Computed values

Q: What does LAK + Boltzmann transport with a constant mean free path give for Li4Sr3Sb4 (Immm, #71) (r2SCAN-optimized geometry with lattice parameters a < b < c) (remark: the same calculation in r2SCAN missed its lab check; without dispersion, so weakly bound layers or chains may lie too far apart; its Fermi surface is small, so slight doping could change this greatly; a component's sign depends on the scattering that is assumed; so anisotropic that a polycrystal's value can lie far from the mean)?
A: The ordinary weak-field Hall coefficient at 295 K (negative if electron-like) (field along a) is 102 ×10⁻¹⁰ m³/C, the ordinary weak-field Hall coefficient at 295 K (negative if electron-like) (field along b) is 265 ×10⁻¹⁰ m³/C, the ordinary weak-field Hall coefficient at 295 K (negative if electron-like) (field along c) is -54.9 ×10⁻¹⁰ m³/C and the ordinary weak-field Hall coefficient at 295 K (negative if electron-like) (averaged over directions) is 104 ×10⁻¹⁰ m³/C.